DFT results

We ran transition-state theory on r2SCAN+rVV10 on the reaction SiH2Cl2(g) → SiHCl2* + H* (dissociative adsorption) at neighbouring atoms of two dimers in one row (bare Ge and bare Ge) on clean Si(001)-2x1 (2.36 nm² cell) (remark: this method missed its lab check on barriers; a state with two lone dangling bonds may have a lower, spin-polarized form) and found that its base-10 logarithm of the per-site rate (s⁻¹, per free site) of barrier crossing from the gas at 1 Torr and 400 °C is 1.0, its base-10 logarithm of the per-site rate (s⁻¹, per free site) of barrier crossing from the gas at 1 Torr and 600 °C is 1.1, its base-10 logarithm of the per-site rate (s⁻¹, per free site) of barrier crossing from the gas at 1 Torr and 800 °C is 1.2, its base-10 logarithm of the per-site rate (s⁻¹, per free site) of barrier crossing from the gas at 1 Torr and 1000 °C is 1.3, its lg(k/s⁻¹), adsorbed state → TS, at 400 °C is 8.8 and its lg(k/s⁻¹), adsorbed state → TS, at 600 °C is 9.5.
When perovskite SrTiO3 with 1 Ba for Sr in 4 formula units ((110) film at 0% biaxial strain, space group Pm) is calculated with r2SCAN+rVV10 (remark: not checked against measurements; for one orientation of the dopants), the mean bond distance around Ba is 2.797 angstrom, the shortest Ba–X bond (X = any bonded atom) is 2.740 angstrom, the ECN of Ba is 12.0, the maximum Ba displacement from the ideal position is 0.05 angstrom, the mean bond distance around Sr is 2.764 angstrom and the shortest Sr–X bond (X = any bonded atom) is 2.690 angstrom.
We ran HSE06 on H at an interstitial site in corundum (aluminum oxide) (charge 0, spin 1/2, about S6 symmetry, nucleus: O with 4 Al at 1.86 to 1.98 Å and 1 H at 2.03 Å, 2.03 Å from the atom with the most spin, mean of 6 alike) (remark: this charge is never the stable one) and found that its principal component of A(¹⁷O) with the smallest absolute value is -30.1 MHz, its intermediate-magnitude principal value of the ¹⁷O hyperfine tensor is -30.2 MHz, its ¹⁷O A-tensor eigenvalue of largest magnitude is -58.5 MHz and its core-polarization contribution to the ¹⁷O isotropic hyperfine coupling constant is 6.96 MHz.
We ran ωB97M-V//ωB97X-D3(BJ) on the reaction TiF3(OH)(g) + e⁻ → TiF2(OH)(g) + F⁻(g) (remark: not checked against measurements) and found that its thermochemical threshold at 0 K is 2.25 eV.
We ran RPBE on r2SCAN geometries on an extra Sb atom in amorphous Ta36Si14N50 (relaxed from the largest voids, mean over sites) (remark: the same calculation in r2SCAN missed its lab check; a learned potential made the glass; the glass settled further at some sites; other atoms move most in some hops; single hops understate the barrier to diffusion) and found that its Em of the easiest single hop is 1.68 eV and its saddle-point solution energy of the lowest-barrier hop vs. bulk Sb is 3.96 eV.
When tetragonal (P42/nmc) ZrO2 with La on 18.8% of the cation sites and compensating vacancies on 4.69% of the O sites (stress-free, one quasi-random Zr26La6O61 cell) is calculated with r2SCAN+rVV10 (remark: not checked against measurements; the tetragonal cell is distorted, and is tetragonal only on average; nearer to cubic than to tetragonal), the smallest of the three pseudocubic lattice parameters is 5.199 angstrom, the bpc (apc ≤ bpc ≤ cpc) is 5.209 angstrom and the length of the longest pseudocubic cell edge is 5.232 angstrom.
When the reaction O-HfBr3* + H2O → O-HfBr2(OH)* + HBr (co-reactant's ligand exchange; following O-H* + HfBr4 → O-HfBr3* + HBr; the grafted Hf is bonded to one O and one OH of the surface) on α-cristobalite SiO2(101) with single silanols (one OH per surface Si) at 4.9 per nm² (1.63 nm² cell) is calculated with RPBE//r2SCAN+rVV10 (remark: not checked against measurements), the adsorption energy of the reactant before it reacts (negative values mean binding) is -0.51 eV, the reaction energy from separated reactants to separated products is 0.07 eV, the energy of reaction from isolated reactants to adsorbed products, before any product desorbs is 0.36 eV and the desorption energy E_des (gaseous product) is -0.28 eV.
When gaseous CH2Br2⁺ (doublet, rearranged, cation of: dibromomethane) is calculated with ωB97X-D3(BJ), the Hirshfeld charge q(C) is 0.01 e, the Hirshfeld charge on each H atom is 0.11 e, the Hirshfeld charge on each Br atom is 0.38 e, the integrated spin density on the C atom (Hirshfeld partitioning) is 0.02, the Hirshfeld spin population on each H atom is 0.00 and the Hirshfeld spin population on each Br atom is 0.49.
When interstitial hydrogen atom at an I₂-type stacking fault on (0001) in zirconium (P6_3/mmc, #194) is calculated with RPBE on r2SCAN geometries (remark: not checked against measurements), the minimum segregation energy over the fault sites (E_seg < 0 when bound) is -0.173 eV.
When the reaction Ru(tmm)(CO)3 → Ru(tmm)(CO)2* + CO* (Ru(tmm)(CO)3 = tricarbonyl(trimethylenemethane)ruthenium) at a full inhibitor layer of thiophene (bound by thiophene → C4H4S*; 2.5 per nm²), less one molecule per cell, on bare Ru(0001) slab (1.57 nm² cell, gas at 10 Pa) is calculated with transition-state theory on optB88-vdW//r2SCAN+rVV10 (remark: not checked against measurements; from a constrained structure, not a true saddle; the inhibitors move aside, over an unknown barrier; the top may be a constrained point on the way into the layer; with estimated vibrations), the common logarithm of the net per-site reaction rate in s⁻¹ at 150 °C, competition from other reactions ignored is 2.2, the common logarithm of the net per-site reaction rate in s⁻¹ at 250 °C, competition from other reactions ignored is 1.6 and the common logarithm of the net per-site reaction rate in s⁻¹ at 350 °C, competition from other reactions ignored is 0.9.
We ran HSE06 on Cu at an interstitial site in zinc oxide (charge +1) and found that its smallest eigenvalue of the on-site force-constant matrix of Cu is 2.4 eV/Å², its intermediate principal on-site spring constant k_mid of copper is 10.3 eV/Å² and its on-site IFC of Cu (stiffest axis) is 33.3 eV/Å².
We ran DD-RSH-CAM on Mo at an interstitial site in ferroelectric lithium tantalate (remark: a lower state may be missing; a further charge may be stable; the guest may have taken a host atom's site; this method missed its lab check) and found that its highest stable defect charge state is 6 e.
We ran HSE06 on r2SCAN geometries on a Ga atom (neighbours O at 1.81, 1.82 and 1.84 Å; nearest metal In at 3.03 Å; 2.0 Å from the defect) at an O vacancy (charge +1; the missing O was bonded to 2 In and 1 Ga; nearest metals In at 1.8 Å, Ga at 2.0 Å, Zn at 3.0 Å, In at 3.1 Å and Ga at 3.4 Å) in InGaZnO4 (amorphous, low density, 4.75 g/cm³) (remark: not checked against measurements; a learned potential made the glass; this method's Ga and In couplings were 30 to 70% too small in two measured radicals; the isotropic part lacks core polarization; this form is never the stable one in HSE06) and found that its ⁶⁹Ga Fermi-contact hyperfine constant is 725 MHz, its ⁶⁹Ga hyperfine tensor principal component with the smallest absolute value is 670 MHz, its ⁶⁹Ga hyperfine tensor eigenvalue of second-largest magnitude is 672 MHz and its ⁶⁹Ga HFC tensor principal value of greatest magnitude is 832 MHz.
When Al(C2H5)3 adsorbed on Al-terminated RuAl(100) precovered with 1.9 tmm per nm² (1.07 nm² cell, tmm: trimethylenemethane) is calculated with RPBE//rev-vdW-DF2 (remark: the same calculation in rev-vdW-DF2 missed its lab check on clean surfaces), the adsorption energy, with more negative values meaning stronger binding is 0.34 eV and the ΔE_ads relative to the clean surface (positive = weaker adsorption) is 0.64 eV.
We ran r2SCAN+rVV10 on GaMe3 adsorbed on fluorinated monoclinic HfO2(001), with 7.6 bridging F per nm² (coverage 0.95 per nm², intact) (remark: one of several forms of this termination; the surface is metastable, as it has a lower form) and found that its Q_Bader(adsorbate), net is 0.08 e and its ΔE_vac on adsorption is -0.10 eV.
When CH3CHCH(ads) → CH3CCH(ads) + H(ads) on Si-terminated NiSi2(111) is calculated with optB88-vdW//rev-vdW-DF2 (remark: the same calculation in rev-vdW-DF2 missed its lab check), the reaction barrier measured from the adsorbed reactant is 1.42 eV.